[revPBE+D3(BJ)] AlBP2, isolated sheet (remark: doubtful: the cell and its end members may not have kept one structure): enthalpy of mixing from the two-dimensional end members BP and AlP of the same structure type = 203.8 meV/atom